Calculations on ZnSe (space group P63/mmc) with PET-OMat-S (machine-learned potential) yield an E − EZB of 323.3 meV atom⁻¹. Calculations on 6H-SiC (space group P63mc) (started as P63mc (form 2)) with GGA-PBEsol yield an E − EZB of -1.11 meV atom⁻¹. With TPSS, we obtain for BP (space group P63/mmc) (remark: doubtful: it includes the strain energy of another functional's geometry) an E − EZB of 1225 meV atom⁻¹. Calculations on NaCl-type CdTe with PET-OMAD-S (machine-learned potential) yield an E − EZB of 116.4 meV atom⁻¹. With GGA-PBEsol, we obtain for wurtzite ZnS an E − EZB of 2.80 meV atom⁻¹. With revPBE, we obtain for rock-salt HgS (space group Fm-3m, No. 225) (remark: doubtful: it includes the strain energy of another functional's geometry) an E − EZB of 221.3 meV atom⁻¹. Calculations on BN (space group Fm-3m) with GFN1-xTB (tight binding) yield an E − EZB of 1812 meV atom⁻¹.